Simulation summary

Crystal  Symmetry  Functional  Remark  top zone-centre optical mode [cm-1]
Co4NiSi10 (cobalt nickel silicide)  #12  GGA-PBE  without LO-TO splitting  385
SnSi5C6  P3m1  PET-MAD-S 1.6 (machine-learned potential)  without LO-TO splitting  924
Ti2TaNbN4 (titanium tantalum niobium nitride)  #160  PET-OMAD-S (machine-learned potential)  without LO-TO splitting  615
CdZnSeTe  #25  GGA-PBE  without LO-TO splitting  173